compound, space group, theory, result
orthorhombic CsH₂PO₂, "Pnma, orthorhombic", r2SCAN, averaged Cs self-IFC 33 N/m; averaged H self-IFC 137 N/m; averaged P self-IFC 916 N/m; averaged O self-IFC 328 N/m
orthorhombic YSF, "Pnma, orthorhombic", r2SCAN, averaged Y self-IFC 171 N/m; averaged S self-IFC 111 N/m; averaged F self-IFC 109 N/m
rhombohedral TiNiCa₃O₆, "R-3c, rhombohedral", r2SCAN+U, averaged Ca self-IFC 131 N/m; averaged Ni self-IFC 125 N/m; averaged Ti self-IFC 367 N/m; averaged O self-IFC 166 N/m
orthorhombic BeCs₂F₄, "Pnma, orthorhombic", r2SCAN, averaged Cs self-IFC 38 N/m; averaged Be self-IFC 299 N/m; averaged F self-IFC 111 N/m
rhombohedral MoIn₆O₁₂, "R-3, rhombohedral", r2SCAN, averaged In self-IFC 252 N/m; averaged Mo self-IFC 456 N/m; averaged O self-IFC 196 N/m
MgCd2S3, Imm2, r2SCAN, averaged Mg self-IFC 110 N/m; averaged Cd self-IFC 96 N/m; averaged S self-IFC 126 N/m
orthorhombic Nb₂PS₁₀, "P2₁2₁2, orthorhombic", r2SCAN+rVV10, averaged Nb self-IFC 383 N/m; averaged P self-IFC 382 N/m; averaged S self-IFC 181 N/m
rhombohedral TlSbTeSe, "R3m, rhombohedral", r2SCAN+rVV10, averaged Tl self-IFC 27 N/m; averaged Sb self-IFC 57 N/m; averaged Te self-IFC 68 N/m; averaged Se self-IFC 49 N/m
yttrium francisite (YCu₃O₈Se₂Cl), -, r2SCAN, averaged Y self-IFC 172 N/m; averaged Cu self-IFC 212 N/m; averaged Se self-IFC 532 N/m; averaged Cl self-IFC 20 N/m; averaged O self-IFC 235 N/m
trigonal ScAgP₂Se₆, "P-31c, trigonal", r2SCAN+rVV10, averaged Ag self-IFC 14 N/m; averaged Sc self-IFC 129 N/m; averaged P self-IFC 293 N/m; averaged Se self-IFC 122 N/m
MgCaSi₂O₆ diopside, -, r2SCAN, averaged Ca self-IFC 135 N/m; averaged Mg self-IFC 179 N/m; averaged Si self-IFC 738 N/m; averaged O self-IFC 325 N/m
hexagonal AlNiDy₃S₇, "P6₃, hexagonal", r2SCAN, averaged Dy self-IFC 122 N/m; averaged Ni self-IFC 90 N/m; averaged Al self-IFC 225 N/m; averaged S self-IFC 129 N/m
NdGa3(BO3)4, R32, r2SCAN, averaged Nd self-IFC 231 N/m; averaged Ga self-IFC 276 N/m; averaged B self-IFC 622 N/m; averaged O self-IFC 353 N/m
ThCr2Si2-type Rh₂BaAs₂, -, r2SCAN, averaged Ba self-IFC 49 N/m; averaged Rh self-IFC 180 N/m; averaged As self-IFC 146 N/m
orthorhombic Sc₂MnTeO₈, "Cmmm, orthorhombic", r2SCAN+U, averaged Mn self-IFC 392 N/m; averaged Sc self-IFC 263 N/m; averaged Te self-IFC 682 N/m; averaged O self-IFC 229 N/m
orthorhombic Pd₂CsF₅, "Imma, orthorhombic", r2SCAN, averaged Cs self-IFC 33 N/m; averaged Pd self-IFC 300 N/m; averaged F self-IFC 111 N/m